Crystal, experimental value, Method, Density [g/cm³], Cohesive energy [eV/atom]
cubic Ag₃PO₄, density = 6.37 g/cm³, DFT (r2SCAN), 6.37, 4.14